## hydroxylated monoclinic HfO2(-111), with 2.3 terminal OH and 2.3 bridging OH per nm², surface Hf atom (bonded to 6 O, and to Cl of the adsorbate; 1.6 Å below the adsorbate-free surface's top heavy atom; one of 3 alike) beside intact adsorbed ZrCl4, coverage 0.76 per nm²
PBEsol ΔSCF on r2SCAN+rVV10 geometries results
remark: its lab check passed, but had no case like this; at best metastable, as a reacted form is lower; a bond of the surface opens; less sure for a transition metal in a compound
core-level Hf 4f7/2 binding-energy shift (relative to the substrate's own line): 0.18 eV